Computed values

PBE0-D3(BJ)//ωB97X-D3(BJ) gives the gas-phase dissociation Hf(NMe2)3(NSi2H6) → Hf(NMe2)3 + NSi2H6 (remark: not checked against measurements) a bond dissociation energy at 0 K of 5.01 eV.
PBE0-D3(BJ)//ωB97X-D3(BJ) gives the gas-phase dissociation CrCp(NH2) → Cr(NH2) + Cp (remark: not checked against measurements) a bond dissociation energy at 0 K of 3.41 eV.
B2GP-PLYP-D3(BJ)//ωB97X-D3(BJ) gives the removal of CO from gaseous Cr(CO)5(PH3) to leave Cr(CO)4(PH3) (remark: not checked against measurements) a bond dissociation energy at 0 K of 2.07 eV.
B2GP-PLYP-D3(BJ)//ωB97X-D3(BJ) predicts that the gas-phase dissociation Zr(SiMe3)(OMe)3 → Zr(SiMe3)(OMe)2 + OCH3 (remark: not checked against measurements) has a bond dissociation energy at 0 K of 5.31 eV.
r2SCAN-D4//ωB97X-D3(BJ) predicts that the removal of NiPr2 from gaseous ZrCl3(NiPr2) to leave ZrCl3 (remark: not checked against measurements) has a bond dissociation energy at 0 K of 3.76 eV.
PBE0-D3(BJ)//ωB97X-D3(BJ) gives the gas-phase dissociation SeH(NEt2) → SeH + NEt2 (remark: not checked against measurements) a bond dissociation energy at 0 K of 1.93 eV.
r2SCAN-D4//ωB97X-D3(BJ) predicts that the gas-phase dissociation ZrCl3(hfac) → ZrCl2(hfac) + Cl (hfac: hexafluoroacetylacetonato) (remark: not checked against measurements) has a bond dissociation energy at 0 K of 3.59 eV.
CCSD(T)//ωB97X-D3(BJ) predicts that the gas-phase dissociation SeH(OSiMe3) → SeH + OSiMe3 (remark: not checked against measurements) has a bond dissociation energy at 0 K of 2.74 eV.
r2SCAN-D4//ωB97X-D3(BJ) gives the gas-phase dissociation NiH(iPr-amd) → NiH + iPr-amd (iPr-amd: N,N'-diisopropylacetamidinato) (remark: not checked against measurements) a bond dissociation energy at 0 K of 3.23 eV.
B2GP-PLYP-D3(BJ)//ωB97X-D3(BJ) gives the gas-phase dissociation PMe2(SiMe3) → PMe(SiMe3) + CH3 (remark: not checked against measurements) a bond dissociation energy at 0 K of 2.96 eV.
r2SCAN-D4//ωB97X-D3(BJ) gives the gas-phase dissociation SbCl2(NiPr2) → SbCl2 + NiPr2 (remark: not checked against measurements) a bond dissociation energy at 0 K of 2.16 eV.
B2GP-PLYP-D3(BJ)//ωB97X-D3(BJ) predicts that the gas-phase dissociation Nb(O)HEt2 → NbHEt2 + O (remark: not checked against measurements) has a bond dissociation energy at 0 K of 8.00 eV.
CCSD(T)//ωB97X-D3(BJ) predicts that the gas-phase dissociation NbMe5 → NbMe4 + CH3 (remark: not checked against measurements) has a bond dissociation energy at 0 K of 2.00 eV.
CCSD(T)//ωB97X-D3(BJ) predicts that the gas-phase dissociation MgPhCl → MgCl + Ph (remark: not checked against measurements) has a bond dissociation energy at 0 K of 3.17 eV.
CCSD(T)//ωB97X-D3(BJ) gives the gas-phase dissociation Ni(MeCp)(OH) → Ni(OH) + MeCp (remark: not checked against measurements; spin-contaminated) a bond dissociation energy at 0 K of 3.89 eV.
ωB97M-V//ωB97X-D3(BJ) gives the gas-phase dissociation Cr(CO)4(PMe3) → Cr(CO)4 + PMe3 (remark: not checked against measurements) a bond dissociation energy at 0 K of 1.81 eV.
CCSD(T)//ωB97X-D3(BJ) predicts that the vapor-phase elimination of atomic Cl from SnCl3(NSi2H6) to give SnCl2(NSi2H6) (remark: not checked against measurements) has a bond dissociation energy at 0 K of 3.67 eV.
B2GP-PLYP-D3(BJ)//ωB97X-D3(BJ) predicts that gas-phase loss of an F atom from WF6(thf), giving WF5(thf) (thf: tetrahydrofuran) (remark: not checked against measurements) has a bond dissociation energy at 0 K of 3.74 eV.
r2SCAN-D4//ωB97X-D3(BJ) gives the gas-phase dissociation PdCpH → PdH + Cp (remark: not checked against measurements) a bond dissociation energy at 0 K of 2.12 eV.
ωB97M-V//ωB97X-D3(BJ) predicts that the gas-phase dissociation Sn(hmds)(OH) → Sn(hmds) + OH (hmds: bis(trimethylsilyl)amido) (remark: not checked against measurements) has a bond dissociation energy at 0 K of 4.01 eV.
r2SCAN-D4//ωB97X-D3(BJ) gives gas-phase removal of the THF ligand from CoCl2(thf) to give bare CoCl2 (thf: tetrahydrofuran) (remark: not checked against measurements) a bond dissociation energy at 0 K of 0.98 eV.
CCSD(T)//ωB97X-D3(BJ) predicts that the gas-phase dissociation TaCl3Br2 → TaCl2Br2 + Cl (remark: not checked against measurements) has a bond dissociation energy at 0 K of 3.55 eV.
CCSD(T)//ωB97X-D3(BJ) gives the gas-phase dissociation TaEtCl4 → TaEtCl3 + Cl (remark: not checked against measurements) a bond dissociation energy at 0 K of 3.86 eV.
PBE0-D3(BJ)//ωB97X-D3(BJ) gives the gas-phase dissociation CoCp(CO)(NCMe) → Co(CO)(NCMe) + Cp (NCMe: acetonitrile) (remark: not checked against measurements; a ground state's spin is unsure) a bond dissociation energy at 0 K of 2.67 eV.
ωB97M-V//ωB97X-D3(BJ) gives the gas-phase dissociation Ti(OMe)4(AsH3) → Ti(OMe)4 + AsH3 (remark: not checked against measurements) a bond dissociation energy at 0 K of 0.12 eV.
B2GP-PLYP-D3(BJ)//ωB97X-D3(BJ) predicts that the gas-phase dissociation Sn(OH)(iPr-amd) → Sn(iPr-amd) + OH (iPr-amd: N,N'-diisopropylacetamidinato) (remark: not checked against measurements) has a bond dissociation energy at 0 K of 3.90 eV.
CCSD(T)//ωB97X-D3(BJ) predicts that the gas-phase dissociation S(NHMe)(NEtMe) → S(NEtMe) + NHMe (remark: not checked against measurements) has a bond dissociation energy at 0 K of 2.26 eV.
r2SCAN-D4//ωB97X-D3(BJ) predicts that the gas-phase dissociation Te(NEt2)(OH) → Te(OH) + NEt2 (remark: not checked against measurements) has a bond dissociation energy at 0 K of 1.76 eV.
ωB97M-V//ωB97X-D3(BJ) predicts that the gas-phase dissociation AsMe2(NEtMe) → AsMe(NEtMe) + CH3 (remark: not checked against measurements) has a bond dissociation energy at 0 K of 2.61 eV.
B2GP-PLYP-D3(BJ)//ωB97X-D3(BJ) predicts that the gas-phase dissociation CoCp(vtms) → CoCp + SiMe3(vinyl) (vtms: vinyltrimethylsilane) (remark: not checked against measurements; spin-contaminated) has a bond dissociation energy at 0 K of 1.50 eV.
B2GP-PLYP-D3(BJ)//ωB97X-D3(BJ) gives the gas-phase dissociation Fe(C2Me2)(CO)4 → Fe(C2Me2)(CO)3 + CO (C2Me2: 2-butyne) (remark: not checked against measurements) a bond dissociation energy at 0 K of 1.20 eV.
ωB97M-V//ωB97X-D3(BJ) predicts that the gas-phase dissociation MoO2(NH2)(iPr-amd) → MoO2(iPr-amd) + NH2 (iPr-amd: N,N'-diisopropylacetamidinato) (remark: not checked against measurements) has a bond dissociation energy at 0 K of 2.67 eV.